Task: estimate the transition-state theory on optB88-vdW//r2SCAN+rVV10 result for (benzene)(1,3-cyclohexadiene)ruthenium adsorbed on a full inhibitor layer of (dimethylamino)trimethylsilane (bound by SiMe3(NMe2) + H* → SiC3H9* + C2H7N; 2.8 per nm²), less one molecule per cell, on a-SiO₂ with a surface OH coverage of 4.1 per nm² (1.45 nm² supercell, gas pressure 10 Pa) (remark: not checked against measurements; one patch of a glass that a learned potential made; the slab has a lower form; with estimated vibrations).
Answer: log10(equilibrium coverage) of the molecularly adsorbed species at 250 °C, as a fraction of sites and with reactions neglected -6.1

Q: What does r2SCAN-D4//ωB97X-D3(BJ) give for the electron-attachment-induced fragmentation of vapor-phase SiOI into SiO⁻ and neutral I (remark: not checked against measurements)?
A: The thermochemical onset at 0 K is 0.63 eV.

Task: estimate the r2SCAN with a full core hole result for the O atom (of those within 4 Å) whose 1s level changes most at an O vacancy (charge +2) in amorphous In-Zn oxide (In:Zn = 1:1) (remark: such values missed their lab check; a learned potential made the glass; some sites aren't minima in HSE06; some sites include a lasting rearrangement of the glass).
Answer: centre of gravity of the oxygen K-edge absorption spectrum over 528–548 eV, with 1 eV broadening and calibration to the measured peak of ZnO, averaged across 16 sites 538.30 eV, lowest of 16 site-resolved oxygen K-edge absorption centroids (taken from 528 to 548 eV, spectra broadened by 1 eV and calibrated to the experimental ZnO peak) 537.86 eV, maximum over 16 sites of the intensity-weighted mean energy of the O K-edge absorption in the 528–548 eV range, with 1 eV broadening and calibration to the measured ZnO peak 538.61 eV, site-to-site variation (1σ) in the O K-edge XAS centroid energy across 16 sites 0.20 eV, center of gravity of the O K-edge absorption between 528 and 548 eV, averaged over the 6 sites with 2 In and 2 Zn nearest neighbors (1 eV broadening, calibrated against the experimental ZnO peak) 538.35 eV and center of gravity of the O K-edge absorption between 528 and 548 eV, averaged over the 4 sites with 3 In and 1 Zn nearest neighbors (1 eV broadening, calibrated against the experimental ZnO peak) 538.23 eV

Task: estimate the r2SCAN on r2SCAN+rVV10 geometries result for a C atom (in C6H5CoO; bonded to O and Co, and to 3 Rh of the surface) of the adsorbed product of the step CoCp(CO)2 → Co(C5H5)(CO)* + CO* on adsorbate-free Rh(111) (at a coverage of 1.01/nm²) (remark: the product may have lower forms).
Answer: ground-state QTAIM charge of C 0.57 e, Q_Bader of C (final state, incl. core-hole charge) -0.13 e and ΔN_Bader of the adsorbate (core-hole state minus ground state, overestimates charge transfer) 1.10

Q: What does r2SCAN ΔSCF give for the O atom (of those within 4 Å) whose 1s level changes most at an O vacancy holding one H (charge +1) in amorphous In-Ga-Zn oxide (In:Ga:Zn = 4:1:1) (remark: not checked against measurements; a learned potential made the glass; without the cell's charged background, about 0.2 eV higher per unit of positive charge; some sites include a lasting rearrangement of the glass)?
A: The average O 1s chemical shift from the mean oxygen binding energy in the defect-free film (12 sites) is 0.35 eV, the lowest of 12 site-resolved oxygen 1s binding-energy shifts, with the oxygen mean in the defect-free film taken as zero is -0.09 eV and the O 1s BE shift vs. the defect-free film's O mean (highest of 12 sites) is 0.89 eV.

Q: What does GGA-PBEsol give for the (20-23) twin boundary in WC-type MoP (remark: not checked against measurements)?
A: The work of separation, W_sep is 4.01 J/m2.

Q: What does HSE06 hybrid DFT give for Taᵢ in orthorhombic GeAsSe in Pnna (remark: this charge state isn't settled)?
A: The minimum Ta–Se interatomic distance in charge state +4 is 2.41 angstrom, the minimum Ta–Se interatomic distance in charge state +3 is 2.49 angstrom, the minimum Ta–Ge interatomic distance in charge state +2 is 2.50 angstrom, the minimum Ta–Ge interatomic distance in charge state +1 is 2.50 angstrom, the minimum Ta–Se interatomic distance in charge state 0 is 2.48 angstrom and the minimum Ta–Se interatomic distance in charge state -1 is 2.48 angstrom.

Task: estimate the optB88-vdW//rev-vdW-DF2 result for CoO in R3m (remark: not checked against measurements; has imaginary modes; open d shells are described poorly without a U).
Answer: ΔH_f(298 K) from Co(s) and O₂(g, 1 bar), harmonic approximation -0.901 eV/atom

Q: What does LAK on r2SCAN geometries give for an In atom (bonded to 6 O; 3.40 Å from the defect) at interstitial H (charge -1; as H on metal; nearest metals In at 1.8 Å, In at 2.0 Å, In at 3.1 Å, In at 3.4 Å and In at 3.4 Å) in amorphous In2O3 (remark: such values missed their lab check, which had only other elements; a learned potential made the glass; usually not the lowest form at this charge; includes a lasting rearrangement of the glass)?
A: The quadrupole coupling constant C_Q of ¹¹⁵In is 74 MHz.

Q: What does CCSD(T)//ωB97X-D3(BJ) give for the gas-phase dissociative electron attachment e⁻ + AlMe(SH) → AlMe + SH⁻ (remark: not checked against measurements)?
A: The thermochemical onset at 0 K is 0.26 eV.

Q: What does GGA-PBEsol give for the migration of a lattice Si atom into a neighboring V_Si site in orthorhombic scandium monosilicide in Cmcm (hop length 3.67 Å, hop vector (0, 0, -1) in units of the lattice vectors a, b, c) (remark: not checked against measurements; not relaxed in its magnetic state)?
A: The activation barrier for the jump is 3.48 eV.

Task: estimate the DD-PBE0 on HSE06 geometries result for Tiᵢ in monoclinic hafnium oxide in P2₁/c (charge +3, spin 1/2, about C1 symmetry, nucleus: O with 1 Ti at 2.15 Å and 4 Hf at 2.20 to 2.44 Å, 2.15 Å from the atom with the most spin).
Answer: ¹⁷O isotropic hyperfine coupling constant -1.31 MHz, A_dip(¹⁷O) (A∥ = A_iso + 2A_dip) -4.00 MHz, ¹⁷O quadrupole coupling constant -2.49 MHz and Voronoi spin population of the atom 0.029 electrons

Task: estimate the HSE06+rVV10 on r2SCAN+rVV10 geometries result for one Al atom on free-standing monolayer 1H-MoSe2 with one Mo vacancy (where it lands, in a periodic sheet of 80 atoms).
Answer: energy of the highest occupied state referenced to the atom-side vacuum level -5.74 eV and LUMO energy relative to the vacuum level on the atom's side -4.67 eV

Task: estimate the LAK on r2SCAN geometries result for a Zn atom (bonded to 4 O; 3.92 Å from the defect) at an O vacancy holding two H (charge +2; as one H on metal and a hydroxyl; the missing O was bonded to 2 In and 2 Zn; nearest metals In at 2.2 Å, In at 2.6 Å, Zn at 2.7 Å, Zn at 3.0 Å and In at 3.8 Å) in amorphous In-Ga-Zn oxide (In:Ga:Zn = 2:1:2) (remark: such values missed their lab check; a learned potential made the glass; the structure isn't a minimum in HSE06).
Answer: ⁶⁷Zn NMR quadrupolar coupling parameter C_Q 21.4 MHz

Q: What does ωB97X-D3(BJ) give for gaseous SiF2ClBr⁻ (doublet, anion of: bromochlorodifluorosilane)?
A: The Si–F interatomic distance (central atom to ligand) is 1.622 angstrom, the d(Si–Cl) is 2.226 angstrom, the d(Si–Br) is 2.472 angstrom, the ∠Br–Si–Cl is 160 deg, the ∠Br–Si–F is 96 deg and the ∠Cl–Si–F is 97 deg.

Q: What does PBEsol on r2SCAN+rVV10 geometries give for rutile TiO2 with 1 Ga for Ti and 1 interstitial H in 16 formula units (lowest arrangement found, stress-free, space group P1, the ideal rutile cell's axes a ≤ b) (remark: not checked against measurements; the rutile cell can't hold a distortion that may lower it)?
A: The mean Born dynamical charge of oxygen in the a direction is -2.93 e, the bb component of the Born effective charge tensor averaged over O sites is -2.98 e, the ⟨Z*_cc⟩ of O is -3.60 e, the mean Born dynamical charge of hydrogen in the a direction is 0.71 e, the bb component of the Born effective charge tensor averaged over H sites is 0.62 e and the ⟨Z*_cc⟩ of H is 0.49 e.